Calculated properties

aqueous-phase scission of the silicon–oxygen bond in Si(OH)2F-OSiH3 (a molecular model for SiO2) by HF, no further explicit waters, etchant at 1 mol/L, associative path | PBE0-D3(BJ)/SMD//B3LYP-D4 (remark: this method missed its lab check) | free energy of activation ΔG_act (25 °C, max. rise from reactants or any prior minimum) 92.6 kJ/mol | log10 k (Eyring, per bond, k in s⁻¹, 25 °C, 1 M etchant) -3.4
shorted MIM capacitor with a wurtzite Al0.67Sc0.33N(0001) dielectric and Mo(110) electrodes, 8 cation planes thick, ordered alloy with zigzag chains of the rarer cation, bcc Mo strained to fit the film, abrupt single-domain model, with 1 N added for each outermost cation at its top interface, at the top electrode | LDA on r²SCAN+rVV10 geometries (remark: the same calculation in r2SCAN+rVV10 missed its lab check; an electrode reconstructed; includes any change in the interface's bonding) | electron barrier with polarization pointing away from the electrode minus that with it pointing toward the electrode 0.04 eV
initially bare TiN(100), after adsorbing 16.8 Br per nm², 0.71 nm² cell | rev-vdW-DF2//r²SCAN+rVV10 (remark: a rebuilt layer, which a real surface needn't reach; the slab may be too thin) | surface work function 5.35 eV | Δφ vs. the unmodified surface 2.16 eV
amorphous InGaZnO4 (cooled at 270 K/ps), O atom (neighbours Zn at 1.96 Å (which has 4 O), Zn at 1.98 Å (5 O), In at 2.08 Å (4 O), Zn at 2.13 Å (4 O); 3.28 Å from the defect) at an O vacancy (charge +1; the missing O was bonded to 2 In and 1 Ga; nearest metals In at 1.1 Å, In at 2.4 Å, Ga at 2.9 Å, Ga at 3.3 Å and Zn at 3.7 Å) | DFT-r2SCAN (remark: a learned potential made the glass; the structure isn't a minimum in HSE06; this form is never the stable one in HSE06) | site-projected s spin magnetisation (PAW sphere) 0.006 electrons | p-projected spin density integrated over the atomic PAW sphere 0.068 electrons